Within DFT-r2SCAN, tetragonal C2FeMn5Zn2 (P4/mmm) is found to have an enthalpy of formation of -0.08 eV atom⁻¹.
Within DFT-r2SCAN, cubic BeFe2Ti (Fm-3m) (remark: the magnetic order is undecided) is found to have a total magnetic moment per atom of 0.49 μ_B/atom.
MnNiAs (F-43m) was studied in DFT-r2SCAN, where its theoretical density equals 7.10 g/cm3, its cohesive energy (E_coh) equals 4.00 eV atom⁻¹ and its total DOS at the Fermi energy equals 0.29 per eV per atom.
tetragonal Cu3Ga4Mn5Ni8 (I4mm) (transition: Curie) was studied in PBE force theorem, where its force-theorem Weiss temperature equals 707 K, its magnon bandwidth W (force theorem) equals 133 meV and its coefficient D of the long-wavelength magnon dispersion ħω ≈ Dq² from the force theorem equals 218 meV Å².